Computed values

According to M06, AlInN₄Sc₂ (Cmmm) has a computed minimum direct band gap of 2.803 eV.
At the HISS level, AsCuGa₂S₂ (I4̄m2) (-1% uniaxial strain along [100]) shows a computed minimum direct band gap of 1.705 eV, a ΔE vs. the undeformed cell of 0.778 meV atom⁻¹ and a σ (uniaxial, tension positive) of -1.263 GPa.
According to r²SCAN, SnGe2Si2 (Cm) has a computed minimum direct band gap of 0.492 eV.
According to GLLB-SC, K₂SnSrTe₄ (I4̄2m) (-1.5% uniaxial strain along [100]) has a computed minimum direct band gap of 1.916 eV.
According to HSE, MgSSe₅Zn₅ (Pm) has a computed minimum direct band gap of 2.651 eV.
At the HISS+SOC level, AlN₃Sc₂ (Cmcm) shows a computed minimum direct band gap of 2.303 eV and a reciprocal of the direction-averaged inverse hole effective mass of 0.400 m_e.
According to HSE06+D3(BJ), ordered In₀.₅Ga₀.₅S (P3m1) has a computed minimum direct band gap of 1.937 eV and a reciprocal of the direction-averaged inverse hole effective mass of 0.376 m_e.
At the HSE level, ordered Hg₀.₆Mg₀.₄Se (R3m) shows a computed minimum direct band gap of 0.614 eV.
At the HSE06+D3(BJ) level, CCl₂F₂ (Fdd2) (at 1.5 GPa) shows a computed minimum direct band gap of 7.359 eV.
According to B1WC, delafossite AgAlO₂ (R3̄m) (+0.8% biaxial strain in the (10-10) plane) (remark: doubtful: the k-points may have missed a band edge, or a crossing of bands) has a computed minimum direct band gap of 4.341 eV.
According to HSE12, As₆GaIn₆P (R3m) has a computed minimum direct band gap of 0.521 eV.
At the HSE level, Ag₂BaSe₄Si (I4̄2m) (+1% biaxial strain in the (001) plane) shows a computed minimum direct band gap of 1.948 eV, a ΔE vs. the undeformed cell of 1.177 meV atom⁻¹ and a ⟨σ∥⟩ (tension positive) of 0.721 GPa.
At the r²SCAN level, BaGeO3 (R-3) shows a computed minimum direct band gap of 4.319 eV.
According to GGA-PBEsol, P₂Ru₃Ti₂ (R3m) has a computed minimum direct band gap of 0.849 eV.
According to HISS+SOC, AlGaMg₃Se₆ (R3m) (+1.5% uniaxial strain along [1-100]) has a computed minimum direct band gap of 0.725 eV.
According to vdW-DF-cx, PbSe₃Sr₂ (P3̄m1) has a computed minimum direct band gap of 1.771 eV.